DFT results

PBE run on Ge2ScBi3Se4Te4 (Pmm2) (remark: doubtful: the cell and its end members may not have kept one structure) finished: energy of mixing from GeSc2Se2Te2 and GeBi2Se2Te2 in the Pmm2 structure = 40.10 meV/atom